{"formula": "ScNi2Sr2O4Cl2F", "sg": "Cmcm, orthorhombic", "xc": "r2SCAN+rVV10", "remark": "or more", "electron effective mass in the heaviest direction [mₑ]": 50, "m_h* along the heaviest direction [mₑ]": 50}
{"formula": "Sc35BaAs25S10", "sg": "Pmm2, orthorhombic", "xc": "DFT (r2SCAN)", "magnetization M [Bohr magnetons per atom]": 0.00}
{"formula": "RbHf2N3", "sg": "P-3m1", "case": "neutral N vacancy", "xc": "DFT-PBEsol", "M_tot(with vacancy) − M_tot(pristine) [μB]": 0.00}
{"formula": "Nb2N3", "sg": "Pnma", "xc": "DFT (r2SCAN)", "modulus of rigidity [GPa]": 151, "Young's modulus [GPa]": 392}